formula	symmetry	system	functional	remark	net spin on the atom (in its Voronoi cell) [electrons]
diamond cubic Si	Fd-3m	Mn on Si's site, charge 0, spin 3/2, about C3v symmetry, nucleus: Si with 4 Si at 2.33 to 2.36 Å, 3.85 Å from the atom with the most spin, mean of 3 alike	PBEsol on HSE06 geometries	may be spin-contaminated	0.007